DFT results

- hexagonal WC, (0001)-plane biaxial strain: +1%: PET-OMat-S (machine-learned potential) min. optical phonon freq. at Γ (imag. as negative) 553.2 cm^-1
- RbN2 (No. 139), at the lattice parameters of CsN2: r²SCAN min. optical phonon freq. at Γ (imag. as negative) 114.4 cm^-1
- Sc3Ga5BAl3N12 (No. 157), (10-10)-plane biaxial strain: -3%: PBEsol min. optical phonon freq. at Γ (imag. as negative) 79.49 cm^-1
- GeSi2 (No. 164), +2.4% [1-100] uniaxial strain: PET-MAD-S 1.6 (machine-learned potential) min. optical phonon freq. at Γ (imag. as negative) 75.45 cm^-1
- NbWTe4, 2D sheet: PBE min. optical phonon freq. at Γ (imag. as negative) 66.43 cm^-1
- Ba2Hf2Se3Te3 (No. 187): MACE-MPA-0 (machine-learned potential) min. optical phonon freq. at Γ (imag. as negative) -50.60 cm^-1
- Co2OS (No. 187), at p = 10 GPa: r²SCAN min. optical phonon freq. at Γ (imag. as negative) 161.5 cm^-1
- TaWC2 (No. 123), (001)-plane biaxial strain: -0.75%: PBEsol min. optical phonon freq. at Γ (imag. as negative) 118.5 cm^-1
- Fe6PtNi (No. 123): PET-OMat-S (machine-learned potential) (remark: doubtful: it relaxed to a cell whose proportions differ from the given one's by over 8%) min. optical phonon freq. at Γ (imag. as negative) 112.9 cm^-1
- Li5AgCl6 (No. 164): PET-MAD-S 1.6 (machine-learned potential) min. optical phonon freq. at Γ (imag. as negative) 44.19 cm^-1
- HfO2 (No. 137), (001)-plane biaxial strain: +0.75%: PBE min. optical phonon freq. at Γ (imag. as negative) -56.70 cm^-1
- SiCoGe (P-62m): PET-OMat-S (machine-learned potential) min. optical phonon freq. at Γ (imag. as negative) -114.1 cm^-1
- NaNbSe2 (No. 194): PBEsol min. optical phonon freq. at Γ (imag. as negative) 39.53 cm^-1
- CdI2-type HfSe2, shear strain of +1.5% between the [11-20] and [0001] directions: optB88-vdW min. optical phonon freq. at Γ (imag. as negative) 95.76 cm^-1
- Na3BiSe4 (No. 217): r²SCAN min. optical phonon freq. at Γ (imag. as negative) 50.33 cm^-1
- YScAlN3 (No. 156): r²SCAN min. optical phonon freq. at Γ (imag. as negative) 147.2 cm^-1
- Hg3S2Se (P-3m1): PET-OMAD-S (machine-learned potential) min. optical phonon freq. at Γ (imag. as negative) -92.07 cm^-1
- Ba2GaTaO6 (No. 225): SevenNet-l3i5+D3(BJ) (machine-learned potential) min. optical phonon freq. at Γ (imag. as negative) 126.3 cm^-1
- CdI2-type SnSe2: PET-MAD-S 1.6+D3(BJ) (machine-learned potential) min. optical phonon freq. at Γ (imag. as negative) 116.9 cm^-1
- NbMo (No. 65), (100)-plane biaxial strain: +1.5%: PET-OMat-S (machine-learned potential) min. optical phonon freq. at Γ (imag. as negative) 175.1 cm^-1
- 2H-GaAs, (0001)-plane biaxial strain: -1.2%: r²SCAN min. optical phonon freq. at Γ (imag. as negative) 60.54 cm^-1
- TiAl3N4 (No. 215): LDA min. optical phonon freq. at Γ (imag. as negative) 228.9 cm^-1
- In3SbP2 (No. 119), (110)-plane biaxial strain: -0.5%: WC min. optical phonon freq. at Γ (imag. as negative) 37.29 cm^-1
- alpha-PbO2-type SnO2 (No. 60): PBEsol min. optical phonon freq. at Γ (imag. as negative) 135.5 cm^-1